Q: What does r²SCAN give for Pt2AlSi (P21/m)?
A: The spectral width of the indefinite-permittivity range is 0.80 eV and the ⟨ε_2^inter⟩ (800–2500 nm) is 20.